DFT results

Task: estimate the DFT (PBEsol) result for Ba3Zn4Ga2 (C2/m) (remark: doubtful: the cells may differ in a second way, such as a distortion that only some of them made, so their differences needn't come from the stated change).
Answer: lattice parameter along the a axis 11.95 Å, b-axis lattice constant 4.551 Å and unit-cell parameter c 9.159 Å